EuZnIn (space group Pnma); r²SCAN, quasi-harmonic to first order; mean linear thermal expansion at 300 K by r2SCAN 18.5 10⁻⁶/K; mean Grüneisen parameter at 300 K by r2SCAN 1.54; thermal pressure coefficient at 300 K by r2SCAN 2.56 MPa/K
corundum-type Lu2S3; DFT-r2SCAN; volume 23.8 Å³/atom
tetragonal GeP (space group I4mm), (110) face; DFT-r2SCAN; work function 4.48 eV
InPbBi (space group P63mc), (11-20) face; r²SCAN+rVV10; work function 3.89 eV
antifluorite Mg2Sn; r²SCANh; calculated least direct gap 2.41 eV; density 3.62 g/cm³ [experimental value: smallest direct gap 1.2 eV, density 3.53 g/cm³ (298 K)]
Ta2W3Ge2Si8 (space group C2); r²SCAN+rVV10; magnetic moment 0.00 μB/atom
La2OTe4 (space group Amm2); vdW-DF3-opt2; density 6.69 g/cm³; energy above competing phases 67 meV/atom; states at Fermi level 0.17 per eV per atom
Ca2MnO4 (space group I41/acd); r²SCAN+U (remark: without LO-TO splitting); highest zone-center phonon 838 cm-1
ReCuAl2 (space group P4/mmm); DFT-r2SCAN; volume 13.4 Å³/atom
Pd3CuZn5 (space group P-31m); DFT-r2SCAN; formation energy -0.40 eV/atom
Tl2Sb2O(AsO4)2 (space group P21/c), temperature: 300; Boltzmann equation in r²SCAN; mean width of the phonons, as a share of their frequency, at 300 K by the Boltzmann equation in r2SCAN 9.20 %
CaAg5 (space group F-43m); DFT-r2SCAN; resistivity at 300 K of a square wire 8 nm wide in r2SCAN 29.5 μΩ cm